Calculated properties

crystal; case; functional; remark; layer-resolved out-of-plane cation–anion polar shift (cation layer 1) [Å]; layer-resolved out-of-plane cation–anion polar shift (cation layer 2) [Å]; layer-resolved out-of-plane cation–anion polar shift (cation layer 3) [Å]; layer-resolved out-of-plane cation–anion polar shift (cation layer 4) [Å]; layer-resolved out-of-plane cation–anion polar shift (cation layer 5) [Å]; layer-resolved out-of-plane cation–anion polar shift (cation layer 6) [Å]
TiB₂(0001)/w-AlN(0001)/TiB₂(0001) junction in short circuit with Ti termination of both electrodes; 8 cation layers thick, AlB₂-type TiB₂ strained to match the film, single domain with abrupt interfaces, layers numbered along the polarization direction; r2SCAN+rVV10; not checked against measurements; 0.64; 0.61; 0.62; 0.61; 0.61; 0.61
short-circuited Hf(0001)/wurtzite GaN(0001)/Hf(0001) capacitor; 8 cation planes thick, hcp Hf strained to fit the film, single domain, planes counted from the interface that the polarization points away from; r2SCAN+rVV10; "not checked against measurements; an interface reacted"; 3.39; 0.64; 0.65; 0.65; 0.65; 0.65
tetragonal (P4mm) PbTiO₃(001) sandwiched between RuO₂-terminated SrRuO₃(001) electrodes under short-circuit conditions; 17 cation planes with PbO outermost, ε_biaxial = -2%, SrRuO₃ (Pm-3m perovskite) strained to the film's in-plane cell, sharp-interface monodomain model, planes indexed across the film from the tail to the head of P; r2SCAN+rVV10; not checked against measurements; 0.47; 0.38; 0.49; 0.38; 0.49; 0.38
a shorted capacitor of tetragonal (P4mm) PbTiO3 (001) between Pt(001) electrodes; 17 cation planes thick, ending in PbO, fcc Pt strained to fit the film, abrupt single-domain model, with Sr in place of all the outermost cations at its top interface, polarized toward the top interface, planes counted from the interface that the polarization points away from; r2SCAN+rVV10; not checked against measurements; 0.38; 0.21; 0.31; 0.24; 0.30; 0.24